First-principles data

1. amorphous InGaZnO4 of low density (5.53 g/cm³), O atom (bonded to 2 In and 1 Ga at 1.85 to 2.13 Å), defect-free, quenched sample 2: LAK on r2SCAN geometries (remark: such values missed their lab check; a learned potential made the glass) quadrupole coupling C_Q of ¹⁷O 4.70 MHz